Simulation summary

We ran r²SCAN on an O atom (bonded to 2 In and 2 Zn; 3.57 Å from the defect) at an O vacancy (charge +2; the missing O was bonded to 1 In and 4 Zn; nearest metals Zn at 2.0 Å, Zn at 2.0 Å, In at 2.3 Å, Zn at 2.8 Å and Zn at 2.9 Å) in amorphous In-Zn oxide (In:Zn = 1:3) (remark: such values missed their lab check; a learned potential made the glass) and found that its ¹⁷O NMR quadrupolar coupling parameter C_Q is -1.47 MHz and its ηQ is 0.15.